Computed values

| compound | symmetry | case | functional | remark | result | experimental value |
|---|---|---|---|---|---|---|
| Ni3Sn2Bi2 | Cm | -2% uniaxial strain along [100] | optB86b-vdW | - | density of states N(E) averaged over approximately EF ± 0.2 eV 0.504 states/eV per atom | - |
| TaNbC2 | P4/mmm | - | DFT-PBE | - | density of states N(E) averaged over approximately EF ± 0.2 eV 0.329 states/eV per atom; Fermi-surface average of vF 8.640 10⁵ m/s | - |
| Cd2Bi | P6/mmm | - | DFT-PBE | doubtful | density of states N(E) averaged over approximately EF ± 0.2 eV 0.520 states/eV per atom | - |
| Ti3Hf2N5 | C2/m | - | DFT-PBE | - | density of states N(E) averaged over approximately EF ± 0.2 eV 0.400 states/eV per atom | - |
| Al3Ag | P4/mmm | - | WC | - | density of states N(E) averaged over approximately EF ± 0.2 eV 0.309 states/eV per atom; Fermi-surface average of vF 11.11 10⁵ m/s | - |
| ZnCdAsF | P-6m2 | under 6 GPa pressure | DFT (r2SCAN) | - | density of states N(E) averaged over approximately EF ± 0.2 eV 0.065 states/eV per atom | - |
| Pd3LaB | Pm-3m | under 8 GPa pressure | LAK | - | density of states N(E) averaged over approximately EF ± 0.2 eV 0.818 states/eV per atom | - |
| Pd3PtNiSi5 | P4mm | - | DFT-PBEsol | - | density of states N(E) averaged over approximately EF ± 0.2 eV 0.373 states/eV per atom | - |
| AlIr | R-3m | - | DFT-PBE | - | density of states N(E) averaged over approximately EF ± 0.2 eV 0.527 states/eV per atom; Fermi-surface average of vF 6.873 10⁵ m/s | - |
| NaNiO2 | P21/c | +2% biaxial strain in the (001) plane | AM05 | doubtful | density of states N(E) averaged over approximately EF ± 0.2 eV 0.237 states/eV per atom; spin polarization around the Fermi energy 86.35 % | - |
| NiCoTiSi6 | P3m1 | -1% [1-100] uniaxial strain | DFT-PBE | doubtful: the average over energy may be far from the value at the Fermi level itself, and can even change the other way | density of states N(E) averaged over approximately EF ± 0.2 eV 0.248 states/eV per atom | - |
| Al5CuPt | Cm | - | LAK | - | density of states N(E) averaged over approximately EF ± 0.2 eV 0.301 states/eV per atom | - |
| InTe2 | P-3m1 | +1% biaxial strain in the (001) plane | PW91 | - | density of states N(E) averaged over approximately EF ± 0.2 eV 0.601 states/eV per atom; ΔE vs. the undeformed cell 1.075 meV/atom; half-trace of the in-plane stress tensor (compression negative) 0.485 GPa | - |
| GaInNAs | P3m1 | +3% [0001] uniaxial strain | DFT-PBE | - | density of states N(E) averaged over approximately EF ± 0.2 eV 0.123 states/eV per atom | - |
| InCu2Ag3 | P-6m2 | -1.5% (0001) biaxial strain | PW91 | doubtful | density of states N(E) averaged over approximately EF ± 0.2 eV 0.241 states/eV per atom; ΔE vs. the undeformed cell 5.091 meV/atom | - |
| Cu3Au-type Pt3Mn | - | - | DFT-PBE | - | density of states N(E) averaged over approximately EF ± 0.2 eV 0.818 states/eV per atom; Fermi-surface average of vF 4.078 10⁵ m/s; spin polarization around the Fermi energy 23.22 %; maximum site-projected spin moment 3.811 μB | ordered moment 3.6 μB (for Mn) |
| Ni2RuCoGe4 | Pm | +2.4% [010] uniaxial strain | DFT-PBEsol | - | density of states N(E) averaged over approximately EF ± 0.2 eV 0.375 states/eV per atom; ΔE vs. the undeformed cell 1.785 meV/atom; uniaxial stress σ (positive in tension) 1.861 GPa | - |
| IrCuAl3 | P3m1 | -3.6% biaxial strain in the (10-10) plane | LDA (VWN) | - | density of states N(E) averaged over approximately EF ± 0.2 eV 0.209 states/eV per atom | - |
| IrMo2ZrSi4 | Pm | - | DFT-PBE | - | density of states N(E) averaged over approximately EF ± 0.2 eV 0.658 states/eV per atom; spin polarization around the Fermi energy -2.47 %; maximum site-projected spin moment 0.334 μB | - |
| CaHgF3 | R3c | - | DFT-PBE | - | density of states N(E) averaged over approximately EF ± 0.2 eV 0.496 states/eV per atom | - |
| fcc Ir | Fm-3m | - | PBE+SOC | - | density of states N(E) averaged over approximately EF ± 0.2 eV 0.955 states/eV per atom; Fermi-surface average of vF 7.124 10⁵ m/s | - |
| TaAs | P-6m2 | +3% biaxial strain in the (0001) plane, other dimensions held | DFT-PBE | - | density of states N(E) averaged over approximately EF ± 0.2 eV 0.173 states/eV per atom; Fermi-surface average of vF 3.571 10⁵ m/s; ΔE vs. the undeformed cell 31.40 meV/atom; half-trace of the in-plane stress tensor (compression negative) 8.979 GPa | - |
| simple cubic Sb | - | - | rSCAN | - | density of states N(E) averaged over approximately EF ± 0.2 eV 0.479 states/eV per atom; Fermi-surface average of vF 16.04 10⁵ m/s | - |
| CrTi2Hf2C5 | R-3m | +1% (0001) biaxial strain | DFT-PBEsol | doubtful | density of states N(E) averaged over approximately EF ± 0.2 eV 0.283 states/eV per atom | - |
| HfTa2WC4 | R3m | - | DFT-PBEsol | - | density of states N(E) averaged over approximately EF ± 0.2 eV 0.299 states/eV per atom | - |
| rock-salt SiC | - | - | rev-vdW-DF2 | - | density of states N(E) averaged over approximately EF ± 0.2 eV 0.149 states/eV per atom; energy difference ΔE with respect to the P3m1 phase -87.49 meV/atom; Fermi-surface average of vF 4.768 10⁵ m/s | - |
| VZnBaO4 | I4mm | under 2.5 GPa pressure | rev-vdW-DF2 | - | density of states N(E) averaged over approximately EF ± 0.2 eV 0.381 states/eV per atom | - |
| Zr3HfSi4 | Pm | shear strain of +2.4% between the [100] and [010] directions | MS2 | - | density of states N(E) averaged over approximately EF ± 0.2 eV 0.239 states/eV per atom | - |
| B2 RuTi | Pm-3m | under 3 GPa pressure | DFT-PBE | - | density of states N(E) averaged over approximately EF ± 0.2 eV 0.257 states/eV per atom; Fermi-surface average of vF 7.192 10⁵ m/s | - |
| Ga3PbCo3Mn | R3 | - | PW91 | doubtful | density of states N(E) averaged over approximately EF ± 0.2 eV 0.434 states/eV per atom; spin polarization around the Fermi energy -14.07 % | - |
| PbWS2Se2 | P2/m | -1.6% uniaxial strain along [001] | rev-vdW-DF2 | doubtful | density of states N(E) averaged over approximately EF ± 0.2 eV 0.335 states/eV per atom | - |
| Nb3ZrC2N2 | Pm | using the TaNb3C2N2 cell parameters | DFT (r2SCAN) | - | density of states N(E) averaged over approximately EF ± 0.2 eV 0.496 states/eV per atom | - |